Calculated properties

At the r²SCAN level, CaV2P2O10 (Fdd2) shows a net spin moment of 0.13 Bohr magnetons per atom.
According to PBE+U, a 2D form of FeGaO₂Br₂ has a net spin moment of 0.00 Bohr magnetons per atom.
According to DFT-LDA, a 2D form of SnSeS has a unit-cell parameter a of 3.699 Å, a unit cell dimension b of 6.386 Å, a ⟨d_NN⟩ of 2.600 Å, a z_max − z_min of the atomic positions of 3.217 Å, a shortest Se nearest-neighbour distance of 2.670 Å and a longest Se–neighbour distance in the first coordination sphere of 2.672 Å.
At the rev-vdW-DF2 level, W₂Mo₂Se₃Te₅ (P3m1) shows an atomic volume of 23.5 Å^3/atom.
At the vdW-DF2 level, L12 Ni₃Pt shows a net spin moment of 0.61 Bohr magnetons per atom. As measured, Ni3Pt (Pm-3m) has a saturation moment per atom of 0.38 μB (Cu3Au type (L1_2), ordered, annealed, ordered; extrapolated to 0 K).
According to DFT-LDA, indium antimonide (-1.5% biaxial strain in the (001) plane) has a minimum optical phonon frequency ω_min at the Γ point (imaginary modes negative) of 181.1 cm⁻¹.
At the DFT-LDA level, CV2 (P-3m1) shows a near-Fermi-level density of states (DOS, window half-width ≈ 0.2 eV) of 0.563 states/eV per atom and an average band velocity magnitude at E_F of 2.205 10⁵ m/s.
At the GGA-PBEsol level, MnNiP (manganese nickel phosphide) (P6̄2m) (-0.8% biaxial strain in the (11-20) plane) shows a net spin moment of 0.74 Bohr magnetons per atom.